First-principles data

orthorhombic Cs2MgSi [Cmcm, #63] / BEEF-vdW / calculated band gap 0.32 eV
orthorhombic Ca2PtPd3Ga4 [C222, #21], Cd_Ga defect (site 2 of 3), on 1 of 12 sublattice sites / PET-OMat-S (machine-learned potential) / substitution energy 0.51 eV
BeAg2SiSe4 [I-4], Mn substituting for Ag (site 1 of 2), 10% Mn / r2SCANh (remark: doubtful: the moment doesn't fit the electron count, so bands are partly filled on this k-mesh) / calculated widest gap near the Fermi level 2.212 eV / calculated gap between filled and empty levels 0.000 eV / net spin moment of the cell 4.25 μB / largest spin moment on one atom 4.148 μB
tetragonal BeCu2I4 [I-42m, #121], I_i^{×} defect, supercell of 35 atoms / B3LYP / calculated widest gap near the Fermi level 2.409 eV / net spin moment of the cell 1 μB / largest spin moment on one atom 0.205 μB
Ni2AuCu [I-4m2], neutral Au-on-Ni antisite (site 1 of 2), 32-atom cell / PBEsol / density of states within about 0.4 eV of the Fermi level 1.260 states/eV per atom / spin polarisation near the Fermi level -28.90 % / net spin moment of the cell 4.283 μB / largest spin moment on one atom 0.316 μB
orthorhombic Ta11Nb (010) [Cmmm, #65], film 20.9 angstroms in thickness / optPBE-vdW / work function 4.90 eV
CaGa2O4 [Fd-3m], neutral H interstitial, 28-atom cell, from the pure elements / HSE06 (remark: doubtful: it includes the strain energy of another functional's geometry) / formation energy 2.22 eV
rhombohedral MgPt2Zn2Ga2 (11-20) [R-3m, #166], film 8.6 angstroms in thickness / HSE06 / calculated band gap 0.00 eV
orthorhombic Pd2Ni [Immm, #71] / r2SCAN+rVV10 / density of states within about 0.2 eV of the Fermi level 1.150 states/eV per atom / mean Fermi velocity 3.055 10⁵ m/s / spin polarisation near the Fermi level -78.34 % / largest spin moment on one atom 1.056 μB
CuAl2-type iron digermanide / PBEsol+DMFT / largest lasting moment of a d shell in the paramagnet 0.919 μB / largest instantaneous moment of a d shell 1.891 μB
tetragonal RhPdZnGa (110) [P4mm, #99], film 10.7 angstroms in thickness / TASK / work function 4.57 eV
trigonal CsScCdCl6 [P312, #149], Vac_Cl^{×} defect, supercell of 27 atoms / r2SCAN+D3(BJ) / net spin moment of the cell 1 μB
Ti2TaNi2Al5 [P4/mbm], neutral Al-on-Ti antisite, 40-atom cell, from the pure elements / MACE-MPA-0 (machine-learned potential) / formation energy 0.55 eV
rhombohedral Mg3CdZn2S6 [R3m, #160], Vac_Zn^{×} defect (site 1 of 2), pure-element reservoirs, 48-atom supercell / PET-OMat-S (machine-learned potential) / formation energy 3.76 eV
hexagonal SrZn3Ga2 [P6/mmm, #191], O_i^{×} defect, pure-element reservoirs, 36-atom supercell / optPBE-vdW (remark: doubtful: it includes the strain energy of another functional's geometry) / formation energy -2.99 eV
orthorhombic LaYNiCu (010) [Amm2, #38], film 3.8 angstroms in thickness / PBEsol+DMFT / largest lasting moment of a d shell in the paramagnet 0.011 μB / largest instantaneous moment of a d shell 1.004 μB / mass enhancement of the quasiparticles 1.029